r2SCAN meta-GGA gives Ru at the Ta-terminated Cu(111)/B1-TaN(111) coincidence interface (one impurity atom per 0.72 nm², near-coincidence match of 13:9 surface cells, in-plane rotation 13.9°, misfit accommodated by straining TaN -2.3% and -2.3%) (remark: not checked against measurements; an idealized interface, with no sites tried inside the TaN; the partner has distorted; the conductor would break within itself first) a ΔE_seg^s, bulk Cu substitutional site → TaN fracture surface (negative if segregation is favored) of -1.21 eV. r2SCAN meta-GGA predicts that Cu(Mg) Σ11 (332)/[1-10] symmetric tilt grain boundary, fcc Cu host with Mg at the boundary (area per solute atom of 1.20 nm²) (remark: not checked against measurements) has a free surface segregation energy E_seg (bulk Cu substitutional reference, as-cleaved solute site, exothermic negative) of -0.70 eV.